Calculated properties

[DFT-r2SCAN] a regular Hf atom (as a self-trapping site) near the interface of HfO2/SiO2 on Si0.75Ge0.25(001) strained to Si, 0.7 Å into the amorphous SiO2 from interface 2, the first interface of SiO2 with HfO2, at a site bonded to 5 O, Fermi level at the VBM of Si0.75Ge0.25 (remark: one site in one model; not checked against measurements): formation energy from the neutral site as built (charge 0) = 0.00 eV, formation energy from the neutral site as built (charge -1) = 1.12 eV
[HISS] regular Si atom (as a self-trapping site) near the interface of amorphous SiO2 on amorphous InGaZnO4, 0.1 Å into the amorphous InGaZnO4 from interface 2, at a site bonded to 4 O, Fermi level at the VBM of amorphous InGaZnO4 (remark: one site in one model; not checked against measurements): formation energy from the neutral site as built (charge 0) = 0.00 eV
[DFT-HSE06] regular Si atom (as a self-trapping site) near the interface of HfO2/SiO2 on Si(001), 2.4 Å into the amorphous SiO2 from interface 1, the upper (001) face of Si against SiO2, at a site bonded to 4 O, Fermi level at the VBM of Si (remark: one site in one model; not checked against measurements): formation energy from the neutral site as built (charge 0) = 0.00 eV